When C₂H₄_ad → 2 CH₂_ad on Ru(0001) is calculated with harmonic transition-state theory on r2SCAN+rVV10//rev-vdW-DF2 (remark: the same calculation in rev-vdW-DF2 missed its lab check on barriers), the log10(kf/s⁻¹) at 200 °C is 3.3, the log10(kf/s⁻¹) at 300 °C is 5.1, the log10(kf/s⁻¹) at 400 °C is 6.3, the base-10 logarithm of the per-site reverse rate constant in s⁻¹ at 300 °C and unit coverages is 2.1 and the log10 γ at 300 °C, γ = reaction probability per gas-surface collision is 0.0.
When the elementary step NH₂* + * → NH* + H* on Mo(321) is calculated with harmonic transition-state theory on RPBE//rev-vdW-DF2, the log10(kf/s⁻¹) at 200 °C is 1.3, the log10(kf/s⁻¹) at 300 °C is 3.4, the log10(kf/s⁻¹) at 400 °C is 4.8 and the base-10 logarithm of the per-site reverse rate constant in s⁻¹ at 300 °C and unit coverages is -0.1.
We ran harmonic transition-state theory on rev-vdW-DF2 on splitting of surface-bound Rh(C₂H₄)₂(acac) into Rh(C₂H₄)₂* and acac* at Rh(211) (acac: acetylacetonate) (remark: this method missed its lab check on barriers) and found that its log10(kf/s⁻¹) at 200 °C is 9.8, its log10(kf/s⁻¹) at 300 °C is 10.6, its log10(kf/s⁻¹) at 400 °C is 11.2 and its log10 γ at 300 °C, γ = reaction probability per gas-surface collision is 0.0.